DFT results

Within optPBE-vdW, Si5C [P3m1] ((0001) biaxial strain, ε = -0.8%) is found to have a D(E) averaged from about 0.2 eV below to about 0.2 eV above E_F of 0.080 states/eV per atom, a strain energy E_s of 1.535 meV atom⁻¹ and an avg. in-plane stress (+ = tension) of -1.688 GPa.